Computed values

r2SCAN run on Hg₃Zn₃SSe₅ (No. 156), +3.6% biaxial strain in the (0001) plane finished: relative change in the (0001) interplanar spacing = -2.588 %
PBEsol run on CoAg (R-3m), +0.8% biaxial strain in the (0001) plane finished: relative change in the (0001) interplanar spacing = -0.601 %
r2SCAN run on La₂PdAs₂ (No. 194), +3% biaxial strain in the (0001) plane finished: relative change in the (0001) interplanar spacing = -2.514 %
r2SCAN run on Pb₄SnS₂Se₃ (No. 166), -2% biaxial strain in the (0001) plane finished: relative change in the (0001) interplanar spacing = 2.045 %
r2SCAN+rVV10 run on Al₃B₃N₄As₂ (No. 156), -1% biaxial strain in the (0001) plane finished: relative change in the (0001) interplanar spacing = 0.334 %
r2SCAN+D3(BJ) run on Pd3TeSSe4 (P3m1), +1.5% biaxial strain in the (0001) plane finished: relative change in the (0001) interplanar spacing = -1.871 %
r2SCAN run on PdPt₃Se₈ (No. 148), +0.8% biaxial strain in the (0001) plane finished: relative change in the (0001) interplanar spacing = -0.928 %
PBEsol run on Rh₄NiCu₅ (No. 156), +1% biaxial strain in the (0001) plane finished: relative change in the (0001) interplanar spacing = -0.747 %
r2SCAN run on CoIn₈ (No. 189), +1.5% biaxial strain in the (0001) plane finished: relative change in the (0001) interplanar spacing = -1.921 %
r2SCAN run on Zr6GaP2 (P-62m), +1.5% biaxial strain in the (0001) plane finished: relative change in the (0001) interplanar spacing = -1.277 %
r2SCAN run on ordered Cd₀.₅Hg₀.₅S₀.₅Se₀.₅ (No. 156), -2.4% biaxial strain in the (0001) plane finished: relative change in the (0001) interplanar spacing = 2.244 %
HSE06 run on Na2ZrSeO6 (R-3), -2% biaxial strain in the (0001) plane finished: relative change in the (0001) interplanar spacing = 1.617 %
HSE06 run on SnPbMg₂Se₂Te₂ (No. 156), -1% biaxial strain in the (0001) plane finished: relative change in the (0001) interplanar spacing = 0.618 %
r2SCAN+D3(BJ) run on NbMo₃Se₇Te (No. 156), -2% biaxial strain in the (0001) plane finished: relative change in the (0001) interplanar spacing = 0.882 %
r2SCAN run on MgVBr6 (R-3), +3% biaxial strain in the (0001) plane finished: relative change in the (0001) interplanar spacing = -1.716 %
HSE06 run on Na₂PtC₆N₆ (No. 162), +1.5% biaxial strain in the (0001) plane finished: relative change in the (0001) interplanar spacing = -1.445 %
HSE06 run on ZnGaAsS (R3m), +0.8% biaxial strain in the (0001) plane finished: relative change in the (0001) interplanar spacing = -0.392 %
r2SCAN+rVV10 run on Sn₅Se₆ (No. 166), +2% biaxial strain in the (0001) plane finished: relative change in the (0001) interplanar spacing = -2.502 %
r2SCAN run on In₂AlAs₂Sb (No. 164), -1% biaxial strain in the (0001) plane finished: relative change in the (0001) interplanar spacing = 0.965 %
r2SCAN+rVV10 run on NbTi₂SSe₅ (No. 156), +3% biaxial strain in the (0001) plane finished: relative change in the (0001) interplanar spacing = -1.662 %
r2SCAN run on Zr₃IrCoNiAl₃ (No. 174), +2.4% biaxial strain in the (0001) plane finished: relative change in the (0001) interplanar spacing = -3.613 %
r2SCAN run on Ru₃PtAl₄ (No. 166), -0.75% biaxial strain in the (0001) plane finished: relative change in the (0001) interplanar spacing = 0.539 %
PBEsol run on Fe₇Ni₂ (No. 164), +3.6% biaxial strain in the (0001) plane finished: relative change in the (0001) interplanar spacing = -1.777 %
r2SCAN+D3(BJ) run on beta-InSe, -1% biaxial strain in the (0001) plane finished: relative change in the (0001) interplanar spacing = 0.680 %
PBEsol run on GaAlP2 (P3m1), +2% biaxial strain in the (0001) plane finished: relative change in the (0001) interplanar spacing = -0.866 %
HSE06 run on In3AlP3As (P3m1), -0.75% biaxial strain in the (0001) plane finished: relative change in the (0001) interplanar spacing = 0.391 %
r2SCAN run on Au₉InSn₂ (No. 187), +1.5% biaxial strain in the (0001) plane finished: relative change in the (0001) interplanar spacing = -1.812 %
r2SCAN+D3(BJ) run on ZrTaSTe₃ (No. 156), -1.5% biaxial strain in the (0001) plane finished: relative change in the (0001) interplanar spacing = 1.032 %
r2SCAN+D3(BJ) run on WSSe (No. 187), +0.5% biaxial strain in the (0001) plane finished: relative change in the (0001) interplanar spacing = -0.191 %
PBEsol run on Ti4AlN3 (P63/mmc), -1.2% biaxial strain in the (0001) plane finished: relative change in the (0001) interplanar spacing = 0.728 %
r2SCAN run on Ru₉Ni (No. 187), -1.2% biaxial strain in the (0001) plane finished: relative change in the (0001) interplanar spacing = 0.684 %
r2SCAN run on SrCu₆F₈ (No. 148), +2.25% biaxial strain in the (0001) plane finished: relative change in the (0001) interplanar spacing = -2.726 %